DFT results

Q: What does TASK give for an O vacancy near the interface of amorphous La2O3 on amorphous SiO2 (4.1 Å into the amorphous La2O3 from interface 1, at a site bonded to 4 La) (remark: one site in one model; a nearby site is lower; a lower state of another sort isn't counted; a lower structure may be missing; the same calculation in HSE06 missed its lab check)?
A: The (+2/+1) charge transition level above the a-La<sub>2</sub>O<sub>3</sub> VBM is 2.79 eV.